## tetragonal MoO2(100) deposited on CoSi2(110), coincidence cell 2
r²SCAN+rVV10 results
interface separation energy: 1.93 J m-2
shortest film–substrate distance: 1.68 Å
work function difference (MoO2 minus CoSi2): 1.31 eV

## Cu(100) deposited on Mn2Au(001)
r²SCAN+rVV10 results
interface separation energy: 2.89 J m-2
shortest film–substrate distance: 2.47 Å
work function difference (Cu minus Mn2Au): -0.0455 eV

## Si3Ge(210) [diamond structure (310)]/Pb2ZrTiO6(100) [perovskite (110)] heterointerface
r²SCAN+rVV10 with HSE06 band edges results
Ev(Si3Ge) - Ev(Pb2ZrTiO6): 3.16 eV

## Mo(110) deposited on Bi2Se3(0001)
r²SCAN+rVV10 results
shortest film–substrate distance: 2.47 Å
dipole-induced potential shift at the interface: -0.288 eV

## Sb2Se3(100)/PbI2(0001) [4H polytype] heterointerface
r²SCAN+rVV10 with HSE06 band edges results
Ev(Sb2Se3) - Ev(PbI2): 1.07 eV
Ec(Sb2Se3) - Ec(PbI2): 0.208 eV

## Al0.3125Ga0.6875As0.5625P0.4375/In0.25Al0.75As0.3125P0.6875 heterojunction, (001) orientation, at the in-plane lattice constant of In0.25Al0.75P
HSE06 + spin-orbit coupling results
Ec(In0.25Al0.75As0.3125P0.6875) - Ec(Al0.3125Ga0.6875As0.5625P0.4375): -0.300 eV
Ev(Al0.3125Ga0.6875As0.5625P0.4375) - Ev(In0.25Al0.75As0.3125P0.6875): 0.294 eV
calculated bandgap of Al0.3125Ga0.6875As0.5625P0.4375: 2.01 eV
calculated bandgap of In0.25Al0.75As0.3125P0.6875: 2.00 eV

## YI3(0001) deposited on Ag2ZnSiS4(010)
r²SCAN+rVV10 results
interface separation energy: 0.211 J m-2
shortest film–substrate distance: 3.58 Å
dipole-induced potential shift at the interface: -0.211 eV

## bilayer PdCl2
r²SCAN+rVV10 results
remark: this method failed a lab check: normal stiffness
kn: 53.5 GPa/nm

## BeTe(110) deposited on MgO(100)
r²SCAN+rVV10 results
interface separation energy: 0.256 J m-2
shortest film–substrate distance: 3.21 Å
dipole-induced potential shift at the interface: -0.0761 eV

## ZnSiN2(100)/Cu2O(111) heterointerface
r²SCAN+rVV10 with HSE06 band edges results
Ev(ZnSiN2) - Ev(Cu2O): -1.27 eV
Ec(ZnSiN2) - Ec(Cu2O): 1.65 eV

## MoSi2 on AlGaAs2(001)
r²SCAN with HSE06 band edges results
remark: this method failed a lab check: a barrier's change between two contacts on one III–V crystal; this method failed a lab check: a barrier's change between two nitrides or other such compounds on Si or Ge
barrier height ΦBn: 0.984 eV
barrier height ΦBp: 0.755 eV

## bilayer with ScOBr on top of In2Se3-oct
r²SCAN+rVV10 results
interlayer binding energy per unit area: 10.1 meV/Å²
interlayer separation: 3.52 Å
interface dipole (ID): -0.0320 eV